First-principles data

Pt$_7$Ni in Fm$\bar{3}$m was studied in HSE, where its lowest zone-center optical phonon frequency (negative if imaginary) equals 77.21 cm^-1.
aluminum orthoniobate in Cmmm (on the lattice of TiNbO4) was studied in r²SCAN, where its lowest zone-center optical phonon frequency (negative if imaginary) equals -74.12 cm^-1.
scheelite-type yttrium orthoarsenate was studied in MACE-MPA-0 (machine-learned potential), where its lowest zone-center optical phonon frequency (negative if imaginary) equals 138.1 cm^-1.
ZrAuAl in P6$_3$/mmc was studied in GGA-PBEsol, where its lowest zone-center optical phonon frequency (negative if imaginary) equals -48.74 cm^-1.